First-principles data

1. clean Si(001)-2×1, reaction C2H4(g) → C2H4* (addition to dangling bonds; one C atom bonds to each site) at neighbouring atoms of two dimers in one row (bare Si and bare Si), 2.36 nm² cell: r2SCAN+rVV10 C-Si distance at the transition state (a bond that the reaction forms, shorter of two) 2.14 Å, C-Si distance at the transition state (a bond that the reaction forms, longer of two) 3.32 Å, lower bound on the transition state's imaginary frequency 91 cm-1
2. low-cristobalite SiO2(101) with 4.9 F per nm², ligand transfer F* + Al(CH3)3 → CH3* + AlF(CH3)2, which hands CH3 to a top Si atom (originally bonded to 3 O and 1 F), 1.63 nm² surface cell: r2SCAN+rVV10 C-Si distance at the transition state (a bond that the reaction forms) 2.33 Å, Al-F distance at the transition state (a bond that the reaction forms) 1.89 Å, Al-C distance at the transition state (a bond that the reaction breaks) 2.06 Å, F-Si distance at the transition state (a bond that the reaction breaks) 1.70 Å, lower bound on the transition state's imaginary frequency 120 cm-1